Calculated properties

According to DFT-PBEsol, rock-salt SrS (under uniaxial strain of -1% in the [001] direction) has a Poisson's ratio (Voigt–Reuss–Hill average) of 0.237, a polycrystalline longitudinal elastic wave velocity vl of 5.200 km/s, an aggregate shear-wave velocity VS of 3.054 km/s and a θD from the mean sound velocity of 338.6 K.